Calculated properties

With r²SCAN, we obtain for Al2C3N6(10-10) [#167] a surface formation energy of 0.7 J m-2.